DFT results

When a surface Ru atom (bonded to 6 Al and 4 Ru, and to 3 C of the adsorbate; 0.1 Å above the adsorbate-free surface's top heavy atom) beside reacted hexafluorobutadiene (split into 3 × F (on Al and Ru) and C4F3 (on Al and Ru)) on clean RuAl(110) (1.00 nm⁻² coverage) is calculated with r2SCAN+rVV10 (remark: other products may be lower), the d_min(Ru–Al) is 2.50 Å, the d_max(Ru–Al) is 2.72 Å, the shortest Ru–Ru bond length is 2.95 Å, the Ru-Ru bond length (max) is 3.09 Å, the min. Ru-C bond length (C in adsorbate) is 2.12 Å and the longest Ru–C bond length to the adsorbate is 2.16 Å.